TaNb6VC4 (P3m1, No. 156) by r2SCAN meta-GGA => formation energy -0.61 eV/atom
strontium orthosilicate (I4/mmm, No. 139) by DFT-LDA => formation energy -3.40 eV/atom [experiment: Sr2SiO4 (phase not stated): formation enthalpy = -2304.5 kJ/mol, or -3.4121 eV/atom (298 K)]
ordered YGa0.5Al0.5 (P4/mmm, No. 123) by HSE06 hybrid DFT (remark: doubtful: it includes the strain energy of another functional's geometry) => formation energy -0.57 eV/atom
Gd4BiSbO4 (P4/mmm, No. 123) by HSE06 hybrid DFT => formation energy -2.75 eV/atom
Sc3InB2N6 (Amm2) by r2SCAN meta-GGA => formation energy -0.74 eV/atom
Mg2Pt2Ga (Immm) by mBEEF (remark: doubtful: it includes the strain energy of another functional's geometry) => formation energy -0.91 eV/atom
TiV3Sn2Ge2 (P3m1) by DFT-LDA => formation energy -0.09 eV/atom
Cu2SbSn (Cmmm) by r2SCAN meta-GGA => formation energy 0.34 eV/atom